DFT-r2SCAN run on B4P2AsSb (space group P-4m2, #115), point defect V_B^{0} (next to 2 As and 2 P), periodic cell with 32 atoms finished: average nearest-neighbor outward relaxation at the defect site = 0.066 Å, maximum host-atom displacement = 0.167 Å
r2SCAN+D3(BJ) run on V2CS2 (space group P-3m1), neutral C vacancy, 35-atom cell finished: average nearest-neighbor outward relaxation at the defect site = 0.115 Å, maximum host-atom displacement = 0.118 Å